Calculated properties

Compound, Symmetry, Theory, Remark, Onset of direct absorption at 1 per μm [eV], Calculated onset above band gap [eV], Onset of direct absorption at 10 per μm [eV], Direct absorption at 589 nm [per μm], Efficiency of an ideal solar cell 0.5 μm thick by direct absorption [%]
BaPb4Cl10, R-3m, r2SCAN+rVV10 shifted to the HSE06 gap, -, 5.03, 0.43, 5.20, 0.00, 0.0
NiSe2O5, C2/c, r2SCAN+U shifted to the HSE06 gap, -, 4.68, 0.18, 4.85, 0.00, 0.0
AgNiF3, R-3, r2SCAN+U shifted to the HSE06 gap, -, 4.41, 0.90, 5.80, 0.00, 0.0
BaAsF5, P-1, r2SCAN shifted to the HSE06 gap, -, 7.10, 0.12, 7.10, 0.00, 0.0
Cd3(AsO4)2, P21/c, r2SCAN shifted to the HSE06 gap, -, 4.10, 0.59, 4.99, 0.00, 0.1
BaSr2PbF8, I4/mmm, r2SCAN shifted to the HSE06 gap, -, 6.97, 0.19, 6.98, 0.00, 0.0
Gd3WO6(BO3), P63, r2SCAN shifted to the HSE06 gap, -, 5.05, 0.23, 5.44, 0.00, 0.0
Sr3HoRhO6, R-3c, r2SCAN shifted to the HSE06 gap, 4f levels left out, 4.18, 0.10, 4.40, 0.00, 0.0